First-principles data

[RPBE//rev-vdW-DF2] surface reaction Rh(CH2CHCH2)3_ads → Rh(CH2CHCH2)2(CH2CHCH)_ads + H_ads on Rh(211) with 2.2 × 10¹⁴ cm⁻² of preadsorbed CH2CHCH2, slab cell with a surface area of 1.78 nm² (remark: the reactant is unbound in this method, so this means little): intrinsic activation energy of the surface step, from the adsorbed reactant = 0.17 eV
[optB88-vdW//rev-vdW-DF2] the reaction N2H4* → NH2NH* + H* on Ru(0001) precovered with 1.9 chd per nm², 1.59 nm² cell, chd: 1,3-cyclohexadiene (remark: the same calculation in rev-vdW-DF2 missed its lab check on clean surfaces' barriers): intrinsic activation energy of the surface step, from the adsorbed reactant = 0.79 eV, activation barrier for the back reaction starting from separately adsorbed products = 1.49 eV
[rev-vdW-DF2] the reaction Mo(N(CH3)2)4* → Mo(CH3NCH2)(N(CH3)2)3* + H* on Mo(321) precovered with 5.4 CH3 per nm², 1.67 nm² cell (remark: this method missed its lab check on clean surfaces' barriers; the layer rearranges into a higher form than its reference, and a lower one may exist; the search may have missed a lower arrangement of the layer): intrinsic activation energy of the surface step, from the adsorbed reactant = 0.64 eV, saddle-point energy with respect to the gaseous reactant = -1.58 eV, TS energy shift, covered minus clean surface, gas-referenced = 2.25 eV
[r2SCAN+rVV10//rev-vdW-DF2] reaction RuCp2* → Ru(cyclo[CCHCHCHCH])(Cp)* + H* on Al-terminated RuAl(100) precovered with 2.5 (Cp) per nm², slab cell with a surface area of 1.61 nm² (remark: the same calculation in rev-vdW-DF2 missed its lab check on clean surfaces' barriers; the saddle has no imaginary mode on a rigid slab; the barrier may be too low, as DFT didn't follow the whole path; DFT didn't follow the whole path): intrinsic activation energy of the surface step, from the adsorbed reactant = 1.73 eV, saddle-point energy with respect to the gaseous reactant = 1.02 eV
[r2SCAN+rVV10//rev-vdW-DF2] H abstraction from SiH4* forming SiH3* and H* on Ir(211) functionalized with 1.6 acac per nm², 1.82 nm² cell, acac: acetylacetonate (remark: the same calculation in rev-vdW-DF2 missed its lab check on clean surfaces' barriers; the layer rearranges into a lower form than its reference; it may split as it lands; the layer has a lower arrangement that the search missed; counts from the reactant's rearranged layer; the search may have missed a lower arrangement of the layer; the saddle is mainly another motion than the bond's breaking; further bonds break past the saddle): intrinsic activation energy of the surface step, from the adsorbed reactant = 0.33 eV
[r2SCAN+rVV10//rev-vdW-DF2] reaction SiH2Cl2* → SiH2Cl* + Cl* on Si-terminated IrSi(011) (axes b < a < c) precovered with 8.9 Cl per nm², slab cell with a surface area of 1.57 nm² (remark: the same calculation in rev-vdW-DF2 missed its lab check on clean surfaces' barriers; the layer rearranges into a higher form than its reference, and a lower one may exist): intrinsic activation energy of the surface step, from the adsorbed reactant = 0.76 eV, activation barrier for the back reaction starting from separately adsorbed products = 0.75 eV, saddle-point energy with respect to the gaseous reactant = 0.38 eV
[r2SCAN+rVV10//rev-vdW-DF2] surface reaction SiH2I2* → SiH2I* + I* on silicon-terminated CoSi2(111) precovered with 3.4 acac/nm², 1.49 nm² cell, acac: acetylacetonate (remark: the same calculation in rev-vdW-DF2 missed its lab check on clean surfaces' barriers; the surface itself rearranges; the layer rearranges into a lower form than its reference; the layer has a lower arrangement that the search missed; counts from the reactant's rearranged layer; the top may be too high, as its layer is in a higher form than the reactant's; the barrier may be too low, as DFT didn't follow the whole path; a lower path may have been missed): intrinsic activation energy of the surface step, from the adsorbed reactant = 1.27 eV
[optB88-vdW//rev-vdW-DF2] CHNH2* → CHNH* + H* on the Al-terminated D0₂₃ ZrAl3(110) surface (remark: the same calculation in rev-vdW-DF2 missed its lab check): intrinsic activation energy of the surface step, from the adsorbed reactant = 0.99 eV
[RPBE//rev-vdW-DF2] the reaction MoH2Cp2* → MoH2(Cp)* + (Cp)* on Mo/Si-terminated tetragonal MoSi2(110): intrinsic activation energy of the surface step, from the adsorbed reactant = 0.21 eV, saddle-point energy with respect to the gaseous reactant = -0.58 eV